LDA (VWN) predicts that FeB-type TiSi [Pnma] (at 6 GPa) has a N(E) within ~0.2 eV of E_F of 0.301 states/eV per atom.